Crystal, Space group, Case, Method, Result
MoP2, Cmc21, -0.5% uniaxial strain along [100], r²SCAN-L, density of states N(E) averaged over approximately E_F ± 0.2 eV 0.175 states/eV per atom; strain energy per atom 0.363 meV per atom; uniaxial stress (tension positive) -1.364 GPa
La2NiPtZn, Cm, -, DFT-PBEsol, cell volume per atom 21 Å³ per atom
tetragonal SrMoO4, -, ε_biax = +1.5% in the (100) plane, r²SCAN+rVV10, theoretical lowest direct bandgap 4.125 eV
V3Cr7W2, Immm, -, DFT-r2SCAN, ΔE_f 0.1 eV/atom
Cd4Zn3S7, R3m, -, PET-OMat-S (machine-learned potential), cell volume per atom 24 Å³ per atom
SrCu2Sn, R-3m, -, SCAN, density of states N(E) averaged over approximately E_F ± 0.2 eV 0.278 states/eV per atom; average Fermi velocity 7.686 10⁵ m/s
NiO2F2, P-1, "uniaxial ε_[010] = +2.4%, ε_⊥ = 0", DFT-HSE06, theoretical lowest direct bandgap 2.172 eV
MgPd4Zn2Ga, P4/mmm, -, DFT-HSE06, ΔE_f -0.8 eV/atom
Sr2CdO3, P-3m1, -, DFT-HSE06, theoretical VBM–CBM gap 3.6 eV
Ga3AlP4, R3m, -0.8% uniaxial strain along [0001], DFT-r2SCAN, cell volume per atom 20 Å³ per atom
MgLa2TiO6, C2/m, uniaxial [001] strain of +1.2%, DFT-r2SCAN, strain energy per atom 1.485 meV per atom; uniaxial stress (tension positive) 3.272 GPa
BaAs2P, C2/m, -, PET-OMAD-S (machine-learned potential), ΔE_f -0.6 eV/atom
Cu2Al3, P-3m1, -, DFT-PBEsol, cell volume per atom 15 Å³ per atom
Hf2Si2SeS, P4mm, -, N12, cell volume per atom 16 Å³ per atom
NbAu2Ag, P4/mmm, -, DFT-r2SCAN, electrical resistivity at 300 K 15 μΩ·cm
MgLa2InN, P4/mmm, -, r²SCAN+SOC, cell volume per atom 24 Å³ per atom